Computed values

gaseous TiCl2(acac), name: (acetylacetonato)dichlorotitanium | ωB97M-V//ωB97X-D3(BJ) (remark: not checked against measurements; a ground state's spin is unsure; spin-contaminated) | adiabatic electron affinity (AEA): 1.44 eV
gas-phase reaction [NbEt5]2 → 2 NbEt5 | PBE0-D3(BJ) (remark: not checked against measurements; the dimer is a loose pair) | enthalpy change of dissociation at 298 K: 25.7 kJ/mol | molar reaction entropy Δ_rS_m at 298 K and 1 bar: 186 J/(mol K)
Al(NMe2)3 adsorbed on hydroxylated α-Al2O3(0001), with 15.3 bridging OH per nm², coverage 0.73 per nm², intact | RPBE-D3//r²SCAN+rVV10 (remark: not checked against measurements; counts from the monomer, though the vapour can be largely dimers) | E_ad (negative values indicate attraction to the surface): -1.81 eV
the second transition state in the aqueous cleavage of the Ga-Sb bond of Ga(OH)2(H2O)-SbH2 (a cluster model of GaSb) by acid hydrolysis with H3O⁺, 3 further explicit waters, etchant at 1 mol/L, hydrolysis; at this point: Ga-O forms and Ga-Sb breaks | B3LYP-D4/C-PCM | Ga–Sb(leaving group) distance: 2.682 Å | modulus of the imaginary frequency ω_i: 72 1/cm | interatomic distance r(Ga-O) for the developing bond: 2.814 Å | attack angle relative to the bond to the leaving group: 173 °